Computed values

- NH₃-assisted Si(NH₂)F₂-N(SiH₃)₂ + H2O reaction (aqueous Si–N cleavage, silicon nitride cluster model), 3 further explicit waters, etchant at 1 mol/L, associative path: ωB97M-V/SMD//B3LYP-D4 (remark: this method missed its lab check) electronic energy of the sixth intermediate relative to the separated reactants (adduct) -99.8 kJ/mol, electronic energy of the seventh transition state relative to the separated reactants (Si-N breaks) -94.2 kJ/mol, electronic energy of the post-reactive complex measured from the reactants at infinite separation -125.6 kJ mol⁻¹
- β-Si₃N₄(0001) (NH₂: 6.0 nm⁻², NH: 6.0 nm⁻²), band of the N-H stretch of weakly hydrogen-bonded NH bonded to two Si (3 modes per cell) at the reacting site before the step N-H* + HfCl4 → N-HfCl3* + HCl, 1.5 nm² cell: rev-vdW-DF2 (remark: such values missed their lab check in r2SCAN+rVV10) intensity-weighted average harmonic wavenumber 3260 cm⁻¹